First-principles data

Formula	Symmetry	Functional	Remark	ΔH_mix relative to Na4NpO5 (I4/m) and Li4NpO5 (I4/m) [meV atom⁻¹]
NaLi3NpO5	#8	HSE06	doubtful: it includes the strain energy of another functional's geometry	29.45